Task: estimate the PBEsol result for a 180° domain wall on the (100) plane of Pca2_1 HfO2 (tetragonal distortion pattern preserved, polar layers offset by half a unit cell, strain perpendicular to the polar axis of 0% along a and -3% along b) (remark: not checked against measurements; the functionals may have ended in unlike forms of the wall).
Answer: domain wall energy density 533.3 mJ/m²